First-principles data

ScNbCo4 (F-43m, cubic), (110) in-plane biaxial strain of +2%
functional: PBEsol+DMFT
maximum dynamically screened moment of a d shell in the paramagnetic state: 0.271 μB
maximum instantaneous local moment of a d shell: 1.778 μB
quasiparticle mass enhancement: 1.456

Ir2PtNi (I-4m2)
functional: PBEsol+DMFT
maximum dynamically screened moment of a d shell in the paramagnetic state: 0.206 μB
maximum instantaneous local moment of a d shell: 1.057 μB
quasiparticle mass enhancement: 1.282

orthorhombic CuGeO3 (Pmma, orthorhombic), +1% (001) biaxial strain, out-of-plane dimension fixed
functional: PBEsol+DMFT
remark: not the ground state
maximum dynamically screened moment of a d shell in the paramagnetic state: 0.864 μB
maximum instantaneous local moment of a d shell: 0.942 μB

Lu2CrAuC (P4/mmm, tetragonal), under an applied pressure of 4 GPa
functional: PBEsol+DMFT
maximum dynamically screened moment of a d shell in the paramagnetic state: 2.297 μB
maximum instantaneous local moment of a d shell: 2.822 μB

brannerite-type MnV2O6 (C2/m, monoclinic)
functional: PBEsol+DMFT
maximum dynamically screened moment of a d shell in the paramagnetic state: 4.739 μB
maximum instantaneous local moment of a d shell: 4.768 μB

Nb3B2 (P4/mbm)
functional: PBEsol+DMFT
maximum dynamically screened moment of a d shell in the paramagnetic state: 0.070 μB
maximum instantaneous local moment of a d shell: 1.692 μB
quasiparticle mass enhancement: 1.067

cubic BaFeO3 (Pm-3m, cubic), under an applied pressure of 6 GPa
functional: PBEsol+DMFT
maximum dynamically screened moment of a d shell in the paramagnetic state: 3.760 μB
maximum instantaneous local moment of a d shell: 3.922 μB

NiCuTe (F-43m, cubic), under an applied pressure of 15 GPa
functional: PBEsol+DMFT
maximum dynamically screened moment of a d shell in the paramagnetic state: 0.036 μB
maximum instantaneous local moment of a d shell: 0.897 μB
quasiparticle mass enhancement: 1.123

Nb2CSi (Imm2, orthorhombic)
functional: PBEsol+DMFT
maximum dynamically screened moment of a d shell in the paramagnetic state: 0.025 μB
maximum instantaneous local moment of a d shell: 1.684 μB
quasiparticle mass enhancement: 1.083

PrRuSi (P4/nmm), on the lattice of PrCoSi
functional: PBEsol+DMFT
maximum dynamically screened moment of a d shell in the paramagnetic state: 0.089 μB
maximum instantaneous local moment of a d shell: 1.451 μB
quasiparticle mass enhancement: 1.072

Hf3VN (Pm-3m)
functional: PBEsol+DMFT
maximum dynamically screened moment of a d shell in the paramagnetic state: 1.110 μB
maximum instantaneous local moment of a d shell: 2.240 μB
quasiparticle mass enhancement: 1.690

WRu2Ni (P4/mmm), -2% uniaxial strain along [001]
functional: PBEsol+DMFT
maximum dynamically screened moment of a d shell in the paramagnetic state: 0.078 μB
maximum instantaneous local moment of a d shell: 1.525 μB
quasiparticle mass enhancement: 1.218

VMnAl2 (F-43m, cubic), uniaxially strained by -1% along [110]
functional: PBEsol+DMFT
maximum dynamically screened moment of a d shell in the paramagnetic state: 0.061 μB
maximum instantaneous local moment of a d shell: 1.938 μB

ZrRhAl2 (Cmcm, orthorhombic)
functional: PBEsol+DMFT
maximum dynamically screened moment of a d shell in the paramagnetic state: 0.034 μB
maximum instantaneous local moment of a d shell: 1.147 μB
quasiparticle mass enhancement: 1.018

CaMn2O5 (Pmmn, orthorhombic)
functional: PBEsol+DMFT
maximum dynamically screened moment of a d shell in the paramagnetic state: 2.847 μB
maximum instantaneous local moment of a d shell: 3.070 μB

NbTaS3Se (P3m1, trigonal)
functional: PBEsol+DMFT
maximum dynamically screened moment of a d shell in the paramagnetic state: 0.158 μB
maximum instantaneous local moment of a d shell: 1.695 μB
quasiparticle mass enhancement: 1.069

Ca2CuO4 (I4/mmm, tetragonal)
functional: PBEsol+DMFT
maximum dynamically screened moment of a d shell in the paramagnetic state: 0.032 μB
maximum instantaneous local moment of a d shell: 0.944 μB
quasiparticle mass enhancement: 1.097

MnP-type PdSi (Pnma)
functional: PBEsol+DMFT
maximum dynamically screened moment of a d shell in the paramagnetic state: 0.030 μB
maximum instantaneous local moment of a d shell: 0.779 μB
quasiparticle mass enhancement: 1.013

Sc4Rh4Te3S (P-43m, cubic)
functional: PBEsol+DMFT
maximum dynamically screened moment of a d shell in the paramagnetic state: 0.020 μB
maximum instantaneous local moment of a d shell: 1.110 μB

MnPt5 (Cmmm, orthorhombic)
functional: PBEsol+DMFT
maximum dynamically screened moment of a d shell in the paramagnetic state: 3.981 μB
maximum instantaneous local moment of a d shell: 4.082 μB

anti-CdI2-type Ti2O (P-3m1)
functional: PBEsol+DMFT
maximum dynamically screened moment of a d shell in the paramagnetic state: 0.061 μB
maximum instantaneous local moment of a d shell: 1.575 μB
quasiparticle mass enhancement: 1.220

Ca2VO3 (C2/m, monoclinic)
functional: PBEsol+DMFT
maximum dynamically screened moment of a d shell in the paramagnetic state: 2.896 μB
maximum instantaneous local moment of a d shell: 2.981 μB

Ti2AgAl3 (Cmmm, orthorhombic), (010) in-plane biaxial strain of +1.5%
functional: PBEsol+DMFT
maximum dynamically screened moment of a d shell in the paramagnetic state: 0.205 μB
maximum instantaneous local moment of a d shell: 1.664 μB
quasiparticle mass enhancement: 1.204

YCo2P2 (I4/mmm), -1.6% biaxial strain in the (100) plane
functional: PBEsol+DMFT
maximum dynamically screened moment of a d shell in the paramagnetic state: 0.345 μB
maximum instantaneous local moment of a d shell: 1.375 μB
quasiparticle mass enhancement: 1.645

WFe5 (P-62m, hexagonal), using the WNi5 cell parameters
functional: PBEsol+DMFT
maximum dynamically screened moment of a d shell in the paramagnetic state: 0.499 μB
maximum instantaneous local moment of a d shell: 1.869 μB
quasiparticle mass enhancement: 1.592

delafossite CuAlO2 (R-3m), -1% uniaxial strain along [0001]
functional: PBEsol+DMFT
maximum dynamically screened moment of a d shell in the paramagnetic state: 0.000 μB
maximum instantaneous local moment of a d shell: 0.369 μB

VGa (Cmmm, orthorhombic)
functional: PBEsol+DMFT
maximum dynamically screened moment of a d shell in the paramagnetic state: 0.263 μB
maximum instantaneous local moment of a d shell: 1.848 μB
quasiparticle mass enhancement: 1.350

1T-VS2, uniaxially strained by +1.2% along [11-20]
functional: PBEsol+DMFT
maximum dynamically screened moment of a d shell in the paramagnetic state: 0.468 μB
maximum instantaneous local moment of a d shell: 1.839 μB
quasiparticle mass enhancement: 1.456

VRuPt2 (P4/mmm), on the lattice of VFePt2
functional: PBEsol+DMFT
maximum dynamically screened moment of a d shell in the paramagnetic state: 0.471 μB
maximum instantaneous local moment of a d shell: 1.909 μB
quasiparticle mass enhancement: 1.311

WC-type MoN (P-6m2, hexagonal)
functional: PBEsol+DMFT
maximum dynamically screened moment of a d shell in the paramagnetic state: 0.098 μB
maximum instantaneous local moment of a d shell: 1.699 μB
quasiparticle mass enhancement: 1.110

D03 Fe3Ga (Fm-3m, cubic), sheared by +6.75% between the [001] and [110] axes
functional: PBEsol+DMFT
maximum dynamically screened moment of a d shell in the paramagnetic state: 2.339 μB
maximum instantaneous local moment of a d shell: 2.622 μB

Rb3RhH6 (Fm-3m, cubic), uniaxial ε_[110] = -2.4%, ε_⊥ = 0
functional: PBEsol+DMFT
maximum dynamically screened moment of a d shell in the paramagnetic state: 0.000 μB
maximum instantaneous local moment of a d shell: 1.054 μB